CsHSe (#160) by PBEsol => hole effective mass (harmonic mean over directions) 0.816 m_0, Hill shear modulus 3.21 GPa, aggregate Young's modulus Y (VRH) 8.72 GPa, elastic stiffness c11 21.22 GPa, elastic stiffness c12 10.46 GPa
AlSbSeSi (#156) by SCAN+rVV10 => hole effective mass (harmonic mean over directions) 0.367 m_0
BiSbV2O8 (P2) by r2SCAN+D3(BJ)-ATM (remark: doubtful) => hole effective mass (harmonic mean over directions) 1.278 m_0
As₄Ca₃In₂ (#12) by r2SCAN+D3(BJ) => hole effective mass (harmonic mean over directions) 0.292 m_0
MgSe₃Zn₂ (#156) by PBEsol => hole effective mass (harmonic mean over directions) 0.283 m_0, Hill shear modulus 22.21 GPa, aggregate Young's modulus Y (VRH) 59.08 GPa, elastic stiffness c11 94.29 GPa, elastic stiffness c12 42.02 GPa
Al₄As₄Ga₄P₃Sb (#6) by LDA => hole effective mass (harmonic mean over directions) 0.210 m_0
RhS₆Sc₃ (#148) by HSE06 => hole effective mass (harmonic mean over directions) 0.463 m_0
Ba₂I₂MgSe₂ (#139) by TASK => hole effective mass (harmonic mean over directions) 0.705 m_0